According to LDA, tetragonal FePd6Sb (P4/mmm, No. 123) (-1.5% isotropic strain within the (001) plane) has an average DOS within approximately ±0.2 eV of the Fermi level of 0.812 states/eV per atom, a spin polarization around the Fermi energy of -43.11 %, a max. atomic spin moment m_s of 3.203 μB, a ΔE vs. the undeformed cell of 4.648 meV atom⁻¹ and a mean in-plane stress σ_∥ (positive = tensile) of -3.418 GPa.
According to r²SCAN, rhombohedral In3GaBi4 (R-3m, No. 166) has an average DOS within approximately ±0.2 eV of the Fermi level of 0.616 states/eV per atom.
At the HSEsol level, orthorhombic KCaTa2O6 (Cmmm, No. 65) shows an average DOS within approximately ±0.2 eV of the Fermi level of 0.134 states/eV per atom.
At the GGA-PBEsol level, hexagonal Co3Pt (P-6m2, No. 187) shows an average DOS within approximately ±0.2 eV of the Fermi level of 0.923 states/eV per atom, a mean Fermi speed of 3.344 10⁵ m/s, a spin polarization around the Fermi energy of -63.56 %, a max. atomic spin moment m_s of 1.740 μB, a spin-orbit-induced magnetic anisotropy energy (positive for an easy axis) of 0.241 meV atom⁻¹ and an E_MCA/V (easy axis positive) of 3.252 MJ/m³. Experimentally, Co3Pt (phase not stated) has a magnetic anisotropy constant of 2 MJ/m³ (298 K).
According to BEEF-vdW, TiNi4 (R-3m) has an average DOS within approximately ±0.2 eV of the Fermi level of 1.521 states/eV per atom, a spin polarization around the Fermi energy of -51.29 % and a max. atomic spin moment m_s of 0.617 μB.
At the BLYP level, tetragonal PbGe3 (P-4m2, No. 115) (+1% isotropic strain within the (110) plane) shows an average DOS within approximately ±0.2 eV of the Fermi level of 0.207 states/eV per atom, a mean Fermi speed of 5.738 10⁵ m/s, a ΔE vs. the undeformed cell of 1.130 meV atom⁻¹ and a mean in-plane stress σ_∥ (positive = tensile) of 0.571 GPa.
According to rSCAN, rock-salt ZnSe (at a pressure of 8 GPa) has an average DOS within approximately ±0.2 eV of the Fermi level of 0.250 states/eV per atom and a mean Fermi speed of 4.515 10⁵ m/s.
At the vdW-DF2 level, cubic ZnRhTe (F-43m, No. 216) (remark: doubtful: the k-mesh, or the interpolation on it, may be too coarse) shows an average DOS within approximately ±0.2 eV of the Fermi level of 0.627 states/eV per atom.
At the GGA-PBEsol level, tetragonal LaNiRhSn2 (P4/nmm, No. 129) (-3% isotropic strain within the (001) plane) (remark: doubtful) shows an average DOS within approximately ±0.2 eV of the Fermi level of 0.532 states/eV per atom.
According to GGA-PBEsol, FePt2Ag (P4/mmm) has an average DOS within approximately ±0.2 eV of the Fermi level of 0.649 states/eV per atom, a mean Fermi speed of 5.201 10⁵ m/s, a spin polarization around the Fermi energy of -31.05 %, a shear modulus (VRH average) of 72.39 GPa, a Hill-averaged Young's modulus of 194.1 GPa and an elastic stiffness constant C11 of 338.9 GPa.
At the LDA level, CoIn2 (Fm-3m) shows an average DOS within approximately ±0.2 eV of the Fermi level of 0.790 states/eV per atom and a mean Fermi speed of 5.225 10⁵ m/s.
According to PBEsol+SOC, tetragonal Cr4N3 (I4/mmm, No. 139) (remark: doubtful) has an average DOS within approximately ±0.2 eV of the Fermi level of 0.856 states/eV per atom, a max. atomic spin moment m_s of 2.325 μB and a largest single-atom μ_orb (magnitude) of 0.036 μB.
According to r2SCAN+rVV10, orthorhombic CoMnO2F2 (Cmmm, No. 65) (remark: not the ground state; doubtful) has an average DOS within approximately ±0.2 eV of the Fermi level of 0.288 states/eV per atom and a spin polarization around the Fermi energy of 11.61 %.
At the GGA-PBEsol level, hexagonal AlSn (P-6m2, No. 187) (using the InSn cell parameters) shows an average DOS within approximately ±0.2 eV of the Fermi level of 0.574 states/eV per atom.
At the rev-vdW-DF2 level, tetragonal PtAgRu6 (P4/mmm, No. 123) shows an average DOS within approximately ±0.2 eV of the Fermi level of 1.289 states/eV per atom.
At the r²SCAN level, tetragonal MgCoAu2B (P4/mmm, No. 123) (using the MgCoCu2B cell parameters) shows an average DOS within approximately ±0.2 eV of the Fermi level of 0.353 states/eV per atom, a spin polarization around the Fermi energy of -23.35 % and a max. atomic spin moment m_s of 1.185 μB.